Simulation summary

We ran r²SCAN on rhombohedral Pd3S8 (R-3) and found that its number of electrons in occupied 4d states per Pd atom is 8.8, its palladium 4d band centre (filled states only, Fermi level at zero) is -3.67 eV, its number of electrons in occupied 3p states per S atom is 4.2 and its sulfur 3p band centre (filled states only, Fermi level at zero) is -4.62 eV.

We ran r²SCAN on hexagonal Zr2Fe3Rh (P63/mmc) and found that its PDOS(EF) of zirconium 4d orbitals per eV per atom of Zr is 0.59, its PDOS(EF) of iron 3d orbitals per eV per atom of Fe is 0.69 and its PDOS(EF) of rhodium 4d orbitals per eV per atom of Rh is 0.56.